At the MVS level, a nanosheet of WMoSeTe3 (Pmn21) (1 monolayer) shows a calculated smallest direct gap of 1.259 eV.

At the HISS level, SrHN (Cmcm) shows a calculated smallest direct gap of 2.995 eV and a hole mass (harmonic mean over directions) of 0.652 m_e.

At the GW (G₀W₀@PBEsol) level, a nanosheet of Mo2SeS3 (Pm) (1 monolayer) shows a calculated smallest direct gap of 2.559 eV.

At the HSE06 hybrid DFT level, a (001)-oriented Ca5Se4Te surface (I4/m) (9.0 Å thick film) shows a calculated smallest direct gap of 3.056 eV.

At the HSE06 hybrid DFT level, a (010)-oriented LuH2O2Cl surface (P21/m) (5.2 Å thick film) shows a calculated smallest direct gap of 5.806 eV.

According to HSE06 hybrid DFT, Mg2CdS2Se (Cmc21) has a calculated smallest direct gap of 3.382 eV.

According to GW (G₀W₀@r2SCAN), chalcopyrite GaAlAs2 has a calculated smallest direct gap of 1.927 eV.

At the HSE06 hybrid DFT level, a (110)-oriented Cs2KIrH6 surface (Fm-3m) (6.2 Å thick film) shows a calculated smallest direct gap of 2.611 eV.

According to HSE06@PBE, a nanosheet of PbSnTe2 (Amm2) (1 monolayer) has a calculated smallest direct gap of 1.197 eV.

According to HSE06 hybrid DFT, TiSnS4 (Imma) has a calculated smallest direct gap of 0.734 eV.

According to HSE06@PBE, a (11-20)-oriented CuPt-ordered In2PAs surface (8.5 Å thick film) has a calculated smallest direct gap of 1.602 eV.

At the HSE06 hybrid DFT level, a (110)-oriented NaAlSe2 surface (I-42d) (11.7 Å thick film) shows a calculated smallest direct gap of 3.725 eV.